First-principles data

* InGaZnO4 in a low-density amorphous state at 5.24 g/cm³, Ga atom (neighbours O at 1.82, 1.85 and 1.87 Å; nearest metal Zn at 2.81 Å; 1.49 Å from the defect) with the most spin in its sphere at an O vacancy (charge +1; the missing O was bonded to 1 In, 1 Ga and 1 Zn; nearest metals Ga at 1.5 Å, Zn at 2.0 Å, In at 2.4 Å, Zn at 3.0 Å and In at 3.6 Å): DFT (r2SCAN) (remark: a learned potential made the glass; this form is never the stable one in HSE06) net s spin on the atom (in its PAW sphere) 0.079 electrons, net p spin on the atom (in its PAW sphere) 0.096 electrons, net d spin on the atom (in its PAW sphere) 0.011 electrons
* free-standing (-111) slab of monoclinic (P21/c) ZrO2 with 3 cation layers, nothing adsorbed on either face: r2SCAN+rVV10 (remark: not checked against measurements) mean bond length in cation layer 1 (counted from the surface, mean of both faces) 2.122 Å, mean bond length in cation layer 2 (counted from the surface, mean of both faces) 2.144 Å
* the gas-phase abstraction Ir(EtCp)(cod) + H → Ir(cyclo[C(CHCH3)CHCHCHCH])(cod) + H2, cod: 1,5-cyclooctadiene: ωB97M-V//ωB97X-D3(BJ) (remark: this method missed its lab check on transition metals' reaction enthalpies) reaction enthalpy at 298 K -54.5 kJ/mol, Gibbs energy of reaction at 100 °C and 1 bar -64.9 kJ/mol, Gibbs energy of reaction at 200 °C and 1 bar -67.8 kJ/mol, Gibbs energy of reaction at 300 °C and 1 bar -70.8 kJ/mol, Gibbs energy of reaction at 400 °C and 1 bar -73.8 kJ/mol
* gaseous CF2=CH⁻, singlet, anion of: 2,2-difluorovinyl radical: ωB97X-D3(BJ) Hirshfeld charge on the CH group -0.58 e, Hirshfeld charge on the C atom that bears no H -0.06 e, least positive Hirshfeld charge on one F atom -0.19 e, most positive Hirshfeld charge on one F atom -0.17 e
* N2 adsorbed on silicon (100)-(2×1) with one OH and one H on every dimer, the OH groups lined up on the same side of the row, molecularly adsorbed at 0.85 per nm²: r2SCAN+rVV10 net Bader charge on the adsorbate 0.00 e, vacuum level shift on adsorption -0.05 eV
* amorphous HfO2 with 6.7 OH/nm², reaction MoCl5 → MoCl4* + Cl* at a full inhibitor layer of acetic acid (bound by AcOH + OH* → C2H3O2* + H2O; 6.7 per nm²), less one molecule per cell,, A = 1.19 nm² per cell: HSE06-D3(BJ)//r2SCAN+rVV10 (remark: not checked against measurements; one patch of a glass that a learned potential made; other bonds change too) reaction energy (from the separated reactants to the adsorbed products) 0.36 eV
* C at the Σ17 (410)[001] symmetric tilt grain boundary in fcc Cu, one solute atom per 0.79 nm²: DFT (r2SCAN) (remark: not checked against measurements) free-surface segregation energy from an interstitial site in bulk Cu (negative if bound) (solute at its most stable site on either fracture surface) -1.05 eV
* am-In2O3, O atom (neighbours In at 2.05 Å (which has 5 O), In at 2.09 Å (5 O), In at 2.17 Å (5 O); 2.78 Å from the defect) at an O vacancy (charge +2; the missing O was bonded to 4 In; nearest metals In at 2.1 Å, In at 2.2 Å, In at 2.9 Å, In at 3.0 Å and In at 3.9 Å): HSE06 on r2SCAN geometries (remark: such values missed their lab check; a learned potential made the glass) quadrupole coupling C_Q of ¹⁷O 3.66 MHz, field-gradient asymmetry η 0.11
* reaction HCl* → Cl* + H* on Si-terminated CoSi2(111) precovered with 10.8 O per nm², in-plane cell area 1.12 nm²: RPBE//rev-vdW-DF2 (remark: the layer has a lower arrangement that the search missed; the surface itself rearranges; the layer rearranges into a lower form than its reference; may include a further rebuilding of the surface; only an estimate, as no saddle converged; a reactant or product has no intact minimum) energy of the transition state relative to the gas-phase reactant 0.23 eV, energy of the transition state less that on the clean surface, both relative to the gas -0.14 eV
* substitutional Ag at the Ti site 1.8 Å below the Si-terminated C54-TiSi2(111) surface, unit cell with a < b < c, Ag leaves the site during geometry optimization: BEEF-vdW on rescaled rev-vdW-DF2 geometries (remark: the same calculation in rev-vdW-DF2 missed its lab check on pure metals; the clean surface is partly reconstructed) substitution energy (Ag taken from solid Ag, Ti returned to solid Ti) 2.44 eV, segregation energy (from the like site 4.7 Å deep, negative if this site is favored) -1.17 eV
* a shorted capacitor of wurtzite GaN (0001) between N-ended WN(0001) electrodes, 8 cation planes thick, NiAs-type WN strained to fit the film, abrupt single-domain model, planes counted from the interface that the polarization points away from: r2SCAN+rVV10 (remark: not checked against measurements; an electrode reconstructed) out-of-plane polar cation-anion offset in cation plane 1 0.65 Å, out-of-plane polar cation-anion offset in cation plane 2 0.63 Å, out-of-plane polar cation-anion offset in cation plane 3 0.64 Å, out-of-plane polar cation-anion offset in cation plane 4 0.64 Å, out-of-plane polar cation-anion offset in cation plane 5 0.64 Å, out-of-plane polar cation-anion offset in cation plane 6 0.64 Å
* Zr2Al (space group I4/mcm): r2SCAN+SOC + Boltzmann transport (remark: the same calculation in r2SCAN missed its lab check; the mean free path is too short for Boltzmann transport to be reliable) phonon-limited resistivity at 673 K (along a) 125 μΩ cm, phonon-limited resistivity at 673 K (along c) 80.2 μΩ cm, phonon-limited resistivity at 673 K (averaged over directions) 105 μΩ cm
* aqueous etching reaction in which HF acts with ethanoic acid to split the Si–N bond of Si(NH2)2F-NHSiH3 (a model cluster for Si3N4), associative route in 1 M pre-associated etchant with 3 extra explicit solvent waters: ωB97M-V/C-PCM//B3LYP-D4 (remark: this method missed its lab check; the change with temperature is unreliable; probably overstates the barrier, as another protonated group would leave first; ωB97M-V's Si-N barriers are far below those from measured etch rates) log10 of the Eyring rate per bond in s⁻¹ (80 °C, 1 mol/L of preassociated etchant) 6.0
* Ge•(O₂Ge) dangling bond near the Ge(001)/GeO2 boundary in interface model 2, 1.1 Å into the amorphous GeO2 from interface 1, total charge +1, reaction: Ge-H + H on an anion → bare Ge + H2: DFT (r2SCAN) (remark: one path at one site in one model; the bonds that change differ from those named; not checked against measurements) forward barrier 1.42 eV, reverse barrier 0.50 eV, reaction energy (final less initial state) 0.92 eV
* isolated neutral Sc–Pb atom pair, most stable electronic state found, E = 0 for the dissociated atoms: scalar-relativistic CCSD(T) (remark: not checked against measurements; lacks spin-orbit coupling, which matters here) interaction energy (1.6 Å apart) 19.01 eV, interaction energy (1.8 Å apart) 8.157 eV, interaction energy (2 Å apart) 3.059 eV, interaction energy (2.2 Å apart) 0.706 eV, interaction energy (2.4 Å apart) -0.545 eV, interaction energy (2.6 Å apart) -1.203 eV
* isolated neutral He–Li atom pair, classical trajectories on the repulsive branch of the lowest potential curve found, at the stated c.m. energy: scalar-relativistic MP2 (remark: not checked against measurements) momentum-transfer cross section (at 100 eV) 0.467 Å², momentum-transfer cross section (at 300 eV) 0.138 Å², momentum-transfer cross section (at 1000 eV) 0.0291 Å²
* NiCp adsorbed on Al/Ni-terminated NiAl(110) precovered with 12.2 Al per nm², in-plane cell area 1.64 nm²: rev-vdW-DF2 (remark: this method missed its lab check on clean surfaces; the clean surface's cell may differ in width; it binds differently on the clean surface) change in adsorption energy from the clean surface (positive if weaker) -0.89 eV
* a free-standing (001) film of 12 cation layers cut from rutile (P42/mnm) TiO2, bare: r2SCAN+rVV10 (remark: not checked against measurements) spacing between cation layers 1 and 2 (counted from the surface, mean of both faces) 0.825 Å, spacing between cation layers 2 and 3 (counted from the surface, mean of both faces) 2.040 Å, spacing between cation layers 3 and 4 (counted from the surface, mean of both faces) 1.078 Å, spacing between cation layers 4 and 5 (counted from the surface, mean of both faces) 1.841 Å, spacing between cation layers 5 and 6 (counted from the surface, mean of both faces) 1.169 Å, spacing between cation layers 6 and 7 (counted from the surface, mean of both faces) 1.791 Å
* zinc-blende SiGe, complex of a Si vacancy defect and a C substitutional on Si, an ordered alloy, charge +1, spin 1/2, about Cs symmetry, nucleus: Si with 4 Ge at 2.40 to 2.42 Å, 6.33 Å from the atom with the most spin: PBEsol on HSE06 geometries (remark: sensitive to the k-mesh; the isotropic part lacks core polarization) isotropic ²⁹Si hyperfine coupling a -5.04 MHz, axial ²⁹Si hyperfine coupling b (A∥ = a + 2b) -3.78 MHz
* (0001) surface of GaN, hydrogen-terminated away from the reaction site, reaction NH3(g) + CH3* → NH2* + CH4(g) (exchange with a surface group; the molecule's H atom bonds to the surface group's C atom, and the rest of the molecule stays on the surface) at a surface Sc atom next to Ga, three out of four top-layer atoms carry H, as does an Ga next to the site, 1.05 nm² simulation cell: transition-state theory on HSE06-D3(BJ)//r2SCAN+rVV10 (remark: not checked against measurements) log10 of the rate constant of crossing the barrier in s⁻¹ (from the adsorbed state, 700 °C) 10.4, log10 of the rate constant of crossing the barrier in s⁻¹ (from the adsorbed state, 900 °C) 10.8, log10 of the rate constant of crossing the barrier in s⁻¹ (from the adsorbed state, 1100 °C) 11.0
* reaction Al(acac)I2* → AlI2* + acac* on Al-terminated θ-CuAl2(001), acac: acetylacetonate: harmonic transition-state theory on RPBE//rev-vdW-DF2 (remark: DFT didn't follow the whole path) log10 of the reaction probability per collision from the gas (300 °C) -11.9
* unsupported (111) nanosheet comprising 2 cationic layers of orthorhombic Pca21-Hf0.5Zr0.5O2, polar axis along c, alternating Hf and Zr planes, 4 H2O adsorbed per 45 Å² surface cell on each side: r2SCAN+rVV10 (remark: not checked against measurements) energy of the crystal that it was cut from relative to the bulk monoclinic (P21/c) phase 38.7 meV per cation
* amorphous SiO2 with 4.1 OH per nm², reaction O-H* + MoOCl4 → O-MoOCl3* + HCl at a full inhibitor layer of bis(dimethylamino)dimethylsilane (bound by SiMe2(NMe2)2 + H* → SiC4H12N* + C2H7N; 2.1 per nm²), less one molecule per cell,, 1.45 nm² cell: r2SCAN+rVV10 (remark: not checked against measurements; one patch of a glass that a learned potential made; the adsorbed precursor is ionized, so this holds only at about one per cell; the reference layer relaxed to a lower form; the slab has a lower form) activation barrier (from the adsorbed state) 0.91 eV
* the gas-phase reaction SeBr → Se + Br: ωB97M-V//PBE0-D3(BJ) bond dissociation enthalpy at 298 K 215.1 kJ/mol, Gibbs energy of reaction at 298 K and 1 bar 187 kJ/mol, Gibbs energy of reaction at 500 K and 1 bar 167 kJ/mol, Gibbs energy of reaction at 700 K and 1 bar 147 kJ/mol